Calculated properties

According to DFT-LDA, a neutral Si-on-Sb antisite in Sc5Si2Sb (Fmmm) (32-atom cell) has a density of states within about 0.4 eV of the Fermi level of 1.220 states/eV per atom.
According to optB88-vdW, Ti substituting for Zr (site 1 of 2) in Zr3Ta4C7 (C2/m) (1 in 9) has a density of states within about 0.4 eV of the Fermi level of 0.280 states/eV per atom.
According to GGA-PBEsol, a neutral missing Zr atom (v_Zr) (12-fold site) in Zr₃Ni₄Si₄ (Immm) (simulation box of 33 atoms) has a density of states within about 0.4 eV of the Fermi level of 0.522 states/eV per atom.
According to GGA-PBEsol, Mo₂CoNi (P4/mmm) has a density of states within about 0.4 eV of the Fermi level of 0.935 states/eV per atom and a largest spin moment on one atom of 0.000 μB.